First-principles data

We ran PET-MAD-S 1.6 (machine-learned potential) on hexagonal ZrTiN2 (P-6m2, no. 187) ((0001) biaxial strain, ε_∥ = +1.5%, ε_⊥ = 0) and found that its wavenumber of the lowest-lying optical phonon at the Brillouin zone centre (negative if imaginary) is 194.4 cm⁻¹.
We ran PBE on trigonal GaAlPSb (P3m1, no. 156) and found that its wavenumber of the lowest-lying optical phonon at the Brillouin zone centre (negative if imaginary) is 61.16 cm⁻¹.
We ran SevenNet-l3i5 (machine-learned potential) on trigonal Pd5CuSn6 (P-3m1, no. 164) and found that its wavenumber of the lowest-lying optical phonon at the Brillouin zone centre (negative if imaginary) is 37.83 cm⁻¹.
When a sheet of MoS2 (-1.6% uniaxial strain in its plane, at right angles to a shortest lattice vector) is calculated with SevenNet-l3i5 (machine-learned potential), the wavenumber of the lowest-lying optical phonon at the Brillouin zone centre (negative if imaginary) is 245.1 cm⁻¹.
We ran SevenNet-0 (machine-learned potential) on orthorhombic Te2SO9 (Cmmm, no. 65) and found that its wavenumber of the lowest-lying optical phonon at the Brillouin zone centre (negative if imaginary) is -755.2 cm⁻¹.
We ran PBE+D3(BJ) on ZnSiN2 (R3m) (at 9 GPa) and found that its wavenumber of the lowest-lying optical phonon at the Brillouin zone centre (negative if imaginary) is 156.6 cm⁻¹.
We ran PBEsol on trigonal PbZnSSe (P3m1, no. 156) and found that its wavenumber of the lowest-lying optical phonon at the Brillouin zone centre (negative if imaginary) is -26.88 cm⁻¹.
We ran PET-OMat-S (machine-learned potential) on cubic carbon (Fd-3m, no. 227) ((111) biaxial strain, ε = -0.5%) and found that its wavenumber of the lowest-lying optical phonon at the Brillouin zone centre (negative if imaginary) is 1248 cm⁻¹.
We ran PBEsol on a 2D sheet of WVS4 and found that its wavenumber of the lowest-lying optical phonon at the Brillouin zone centre (negative if imaginary) is 142.9 cm⁻¹.
We ran LDA on WC-type hafnium monosulfide and found that its wavenumber of the lowest-lying optical phonon at the Brillouin zone centre (negative if imaginary) is 320.6 cm⁻¹.
We ran rev-vdW-DF2 on tetragonal Al2PSb (P-4m2, no. 115) and found that its wavenumber of the lowest-lying optical phonon at the Brillouin zone centre (negative if imaginary) is 97.17 cm⁻¹.
When wurtzite indium phosphide (P63mc, no. 186) is calculated with MACE-MPA-0 (machine-learned potential), the wavenumber of the lowest-lying optical phonon at the Brillouin zone centre (negative if imaginary) is 59.35 cm⁻¹.